DFT results

[HSE06 on r2SCAN geometries] a-InGaZnO4 model prepared by cooling at 3 K/ps, O atom (bonded to 3 Ga; 3.35 Å from the defect) at interstitial H (charge +1; as a hydroxyl; nearest metals Zn at 2.5 Å, In at 2.6 Å, Ga at 2.9 Å, Zn at 2.9 Å and Zn at 3.1 Å) (remark: such values missed their lab check; a learned potential made the glass; includes a lasting rearrangement of the glass): C_Q(¹⁷O) = 6.44 MHz